Calculated properties

| compound | symmetry | theory | B–O nearest-neighbor distance [Å] | Cu–O nearest-neighbor distance [Å] | Pb–O nearest-neighbor distance [Å] |
|---|---|---|---|---|---|
| Pb₂Cu(BO₃)₂ | P2₁/c, no. 14 | r2SCAN+U | 1.37 | 1.93 | 2.42 |